compound  system  method  remark  result
freestanding Hf₀.₅Zr₀.₅O₂ membrane with (110) faces and 4 cation layers, derived from the tetragonal P42/nmc polymorph  Miller indices referred to a 3.6 × 3.6 × 5.2 Å cell, alternating Hf and Zr planes, 2 H₂O adsorbed per 26 Å² cell on each surface  r²SCAN+rVV10  not checked against measurements  distance between cation planes 1 and 2, counting inward from the surface (average of top and bottom faces) 2.533 Å; distance between cation planes 2 and 3, counting inward from the surface (average of top and bottom faces) 2.521 Å
Ru on W's site in free-standing monolayer 2H-WS2  -  r²SCAN+rVV10  such values missed their lab check  acceptor level (1−/0) above E_v 1.94 eV; acceptor level (1−/0) below E_c 0.03 eV; ε(0/-1) vs. vacuum -4.01 eV